Simulation summary

ferroelectric orthorhombic ZrO2, interstitial B atom, with the pure elements as reservoirs by r2SCAN with HSE06 band edges (remark: a lower state may be missing; not checked against measurements) → formation energy with Fermi level in mid gap -0.09 eV, most stable charge with Fermi level in mid gap 3 e
cubic Sc2O3 [Ia-3], H on the O site, with the pure elements as reservoirs by HSE06 (remark: not checked against measurements) → formation energy with Fermi level in mid gap 3.87 eV, most stable charge with Fermi level in mid gap 1 e, formation energy with Fermi level at valence band top (charge +1) 1.02 eV, formation energy with Fermi level at valence band top (charge 0) 6.14 eV, formation energy with Fermi level at valence band top (charge -1) 11.58 eV
zinc-blende GaSb [F-43m], Cr on Ga's site, with the pure elements as reservoirs by rev-vdW-DF2 with HSE06 band edges (remark: an unsure finite-size correction; not checked against measurements) → formation energy with Fermi level in mid gap 1.81 eV, most stable charge with Fermi level in mid gap 0.00 e
bixbyite In2O3, Re on the In site, on the 24d site with 6 O neighbours at a mean 2.19 Å, with the pure elements as reservoirs by rev-vdW-DF2 with HSE06 band edges (remark: a lower state may be missing; not checked against measurements) → formation energy with Fermi level in mid gap -1.52 eV, most stable charge with Fermi level in mid gap 3 e
B-Ta2O5, interstitial B atom, with the pure elements as reservoirs by HSE06 (remark: a lower state may be missing; not checked against measurements) → formation energy with Fermi level in mid gap -3.51 eV, most stable charge with Fermi level in mid gap 3 e, formation energy with Fermi level at valence band top (charge +3) -10.65 eV, formation energy with Fermi level at valence band top (charge +2) -6.49 eV
tetragonal GeSi3 [P-4m2], interstitial Fe atom, an ordered alloy, with the pure elements as reservoirs by r2SCAN with HSE06 band edges (remark: a lower state may be missing; not checked against measurements) → formation energy with Fermi level in mid gap 1.67 eV, most stable charge with Fermi level in mid gap 0.00 e
alpha-quartz SiO2 [P3221], Be on the Si site, with the pure elements as reservoirs by r2SCAN with HSE06 band edges + a polaron self-interaction correction (remark: not checked against measurements) → formation energy with Fermi level in mid gap 4.31 eV, most stable charge with Fermi level in mid gap -1 e
ordered inverse spinel Zn2SnO4 [P4122], Hf on the Zn site, on the 4a site with 6 O neighbours at a mean 2.13 Å, with the pure elements as reservoirs by HSE06 (remark: a hybrid suits this metal reservoir poorly; not checked against measurements) → formation energy with Fermi level in mid gap -6.41 eV, most stable charge with Fermi level in mid gap 2 e, formation energy with Fermi level at valence band top (charge +2) -9.74 eV
sinoite (Si2ON2), Pt on the Si site, with the pure elements as reservoirs by r2SCAN with HSE06 band edges (remark: not converged with the cell's size; not checked against measurements) → formation energy with Fermi level in mid gap 8.76 eV, most stable charge with Fermi level in mid gap -1 e
diamond-cubic Ge, interstitial Ni atom, with the pure elements as reservoirs by HSE06 (remark: an unsure finite-size correction; a lower state may be missing; a hybrid suits this metal reservoir poorly; not checked against measurements) → formation energy with Fermi level in mid gap 1.24 eV, most stable charge with Fermi level in mid gap 0.00 e, formation energy with Fermi level at valence band top (charge +1) 1.16 eV, formation energy with Fermi level at valence band top (charge 0) 1.24 eV
ZB GaAs, N on the As site, with the pure elements as reservoirs by HSE06 (remark: not checked against measurements) → formation energy with Fermi level in mid gap 1.56 eV, most stable charge with Fermi level in mid gap 0.00 e, formation energy with Fermi level at valence band top (charge 0) 1.56 eV
B-Nb2O5 [C2/c], F on the O site, on the 8f site with 2 Nb neighbours at a mean 1.94 Å, with the pure elements as reservoirs by rev-vdW-DF2 with HSE06 band edges (remark: not checked against measurements) → formation energy with Fermi level in mid gap -1.67 eV, most stable charge with Fermi level in mid gap 1 e
wurtzite ZnO, Ir on the Zn site, with the pure elements as reservoirs by HSE06 (remark: a hybrid suits this metal reservoir poorly; not checked against measurements) → formation energy with Fermi level in mid gap 4.36 eV, most stable charge with Fermi level in mid gap 2 e, formation energy with Fermi level at valence band top (charge +3) 1.08 eV, formation energy with Fermi level at valence band top (charge +2) 1.82 eV, formation energy with Fermi level at valence band top (charge +1) 3.35 eV, formation energy with Fermi level at valence band top (charge 0) 5.64 eV
wurtzite CdS [P63mc], interstitial B, with the pure elements as reservoirs by rev-vdW-DF2 with HSE06 band edges (remark: a lower state may be missing; an unsure finite-size correction; not checked against measurements) → formation energy with Fermi level in mid gap 2.44 eV, most stable charge with Fermi level in mid gap 3 e
ceria (CeO2) [Fm-3m], H on O's site, with the pure elements as reservoirs by HSE06 (remark: not checked against measurements) → formation energy with Fermi level in mid gap 0.38 eV, most stable charge with Fermi level in mid gap 3 e, formation energy with Fermi level at valence band top (charge +3) -5.06 eV
4H-SiC [P63mc], Li on the C site, on the 2a site with 4 Si neighbours at a mean 1.89 Å, with the pure elements as reservoirs by HSE06 (remark: not checked against measurements) → formation energy with Fermi level in mid gap 6.04 eV, most stable charge with Fermi level in mid gap 1 e, formation energy with Fermi level at valence band top (charge +3) 1.69 eV, formation energy with Fermi level at valence band top (charge +2) 3.02 eV, formation energy with Fermi level at valence band top (charge +1) 4.47 eV, formation energy with Fermi level at valence band top (charge 0) 6.50 eV